Relaxed structures from a DFT study of a free-standing 5.12 nm thick (111) film of Ir (Fm-3m); 23 atomic layers

They can include metastable forms, forms that only their symmetry keeps from distorting, and reference structures, such as a clean host or a free molecule. Many lattices were held, and may come from another functional.

A film (23 Ir atoms), relaxed in PBEsol:
23
Lattice="2.724 0 0 1.362 2.3591 0 0 0 63.9" pbc="T T F"
Ir 1.362 0.786 7.678
Ir 0 0 9.837
Ir 2.724 1.573 12.034
Ir 1.362 0.786 14.249
Ir 0 0 16.46
Ir 2.724 1.573 18.673
Ir 1.362 0.786 20.883
Ir 0 0 23.094
Ir 2.724 1.573 25.308
Ir 1.362 0.786 27.521
Ir 0 0 29.736
Ir 2.724 1.573 31.95
Ir 1.362 0.786 34.164
Ir 0 0 36.379
Ir 2.724 1.573 38.592
Ir 1.362 0.786 40.806
Ir 0 0 43.017
Ir 2.724 1.573 45.227
Ir 1.362 0.786 47.44
Ir 0 0 49.651
Ir 2.724 1.573 51.866
Ir 1.362 0.786 54.063
Ir 0 0 56.222

A film (23 Ir atoms), relaxed in r2SCAN:
23
Lattice="2.724 0 0 1.362 2.3591 0 0 0 63.9" pbc="T T F"
Ir 1.362 0.786 7.537
Ir 0 0 9.71
Ir 2.724 1.573 11.921
Ir 1.362 0.786 14.155
Ir 0 0 16.378
Ir 2.724 1.573 18.603
Ir 1.362 0.786 20.826
Ir 0 0 23.051
Ir 2.724 1.573 25.277
Ir 1.362 0.786 27.5
Ir 0 0 29.725
Ir 2.724 1.573 31.95
Ir 1.362 0.786 34.175
Ir 0 0 36.4
Ir 2.724 1.573 38.623
Ir 1.362 0.786 40.849
Ir 0 0 43.074
Ir 2.724 1.573 45.297
Ir 1.362 0.786 47.522
Ir 0 0 49.745
Ir 2.724 1.573 51.979
Ir 1.362 0.786 54.19
Ir 0 0 56.363
